With r2SCAN meta-GGA, we obtain for CuIIn₂Se₃ (space group Cm) a volumetric mass density of 5.37 g cm⁻³, an energy relative to competing phases of 26 meV atom⁻¹ and an atomisation energy per atom of 3.09 eV atom⁻¹.

With r2SCAN meta-GGA, we obtain for ZnBeO2 (space group I-42d) a volumetric mass density of 4.93 g cm⁻³, an energy relative to competing phases of 43 meV atom⁻¹ and an atomisation energy per atom of 5.00 eV atom⁻¹.

Calculations on La12Y11InO24(O2)12 (space group Cm) with r2SCAN meta-GGA yield a volumetric mass density of 5.77 g cm⁻³, an energy relative to competing phases of 41 meV atom⁻¹ and an atomisation energy per atom of 6.29 eV atom⁻¹.

With r²SCAN+rVV10, we obtain for sodium silicide (space group C2/c) a volumetric mass density of 1.82 g cm⁻³, an energy relative to competing phases of -62 meV atom⁻¹ and an atomisation energy per atom of 3.04 eV atom⁻¹.

Calculations on CHf₄Hg₂Pd₁₈ (space group I4mm) (NM calculation) with r2SCAN meta-GGA yield a volumetric mass density of 12.94 g cm⁻³, an atomisation energy per atom of 4.90 eV atom⁻¹ and a density of states at the Fermi level of 0.153 per eV per atom.

With r2SCAN meta-GGA, we obtain for Rh6Ga19 (space group C2/m) a volumetric mass density of 8.07 g cm⁻³, an energy relative to competing phases of 46 meV atom⁻¹, an atomisation energy per atom of 3.85 eV atom⁻¹ and a density of states at the Fermi level of 0.18 per eV per atom.

With r2SCAN meta-GGA, we obtain for C₁₆W₁₅Zr (space group Fmm2) a volumetric mass density of 14.92 g cm⁻³, an energy relative to competing phases of 85 meV atom⁻¹, an atomisation energy per atom of 7.86 eV atom⁻¹ and a density of states at the Fermi level of 0.25 per eV per atom.

Calculations on ErNi3Al9 (space group R32) with r2SCAN meta-GGA yield a volumetric mass density of 4.75 g cm⁻³, an energy relative to competing phases of -26 meV atom⁻¹ and a density of states at the Fermi level of 0.17 per eV per atom.

Calculations on M'-thulium tantalate with r²SCAN+rVV10 yield a volumetric mass density of 9.79 g cm⁻³ and an energy relative to competing phases of -75 meV atom⁻¹.

With r²SCAN+rVV10, we obtain for Ag₂SnTe₃ (space group Cc) a volumetric mass density of 6.04 g cm⁻³, an energy relative to competing phases of 38 meV atom⁻¹ and an atomisation energy per atom of 3.01 eV atom⁻¹.

Calculations on Ag₁₆BeGe₈Mg₇O₃₂ (space group I4̄) (NM calculation) with r2SCAN meta-GGA yield a volumetric mass density of 5.78 g cm⁻³ and an atomisation energy per atom of 4.33 eV atom⁻¹.

Calculations on B₂CoFe₂ (space group Cmmm) with r2SCAN meta-GGA yield a volumetric mass density of 7.19 g cm⁻³, an energy relative to competing phases of 81 meV atom⁻¹, an atomisation energy per atom of 5.46 eV atom⁻¹ and a density of states at the Fermi level of 0.62 per eV per atom.

With r2SCAN meta-GGA, we obtain for FeCo5Ga2 (space group P4/mmm) a volumetric mass density of 8.84 g cm⁻³, an energy relative to competing phases of -3 meV atom⁻¹, an atomisation energy per atom of 4.42 eV atom⁻¹ and a density of states at the Fermi level of 0.28 per eV per atom.

Calculations on Ti3SbN (space group Pm-3m) with r2SCAN meta-GGA yield a volumetric mass density of 6.26 g cm⁻³, an energy relative to competing phases of 149 meV atom⁻¹, an atomisation energy per atom of 5.26 eV atom⁻¹ and a density of states at the Fermi level of 0.67 per eV per atom.

Calculations on NaYP2O7 (space group P21) with r2SCAN meta-GGA yield a volumetric mass density of 3.10 g cm⁻³, an energy relative to competing phases of 21 meV atom⁻¹ and an atomisation energy per atom of 5.77 eV atom⁻¹.

Calculations on Cu₂Se₃Si (space group Cc) with r²SCAN+rVV10 yield a volumetric mass density of 5.32 g cm⁻³, an energy relative to competing phases of 17 meV atom⁻¹ and an atomisation energy per atom of 3.87 eV atom⁻¹. In experiments on it, the density is 5.237 g/cm³ (β, monoclinic, X-ray density).